DFT results

MgZnSn2O6 in #6, [010] axis strained by +1.5%, remaining dimensions unchanged by GGA-PBEsol (remark: doubtful) -> direction-averaged hole mass mh (harmonic mean) 0.688 m0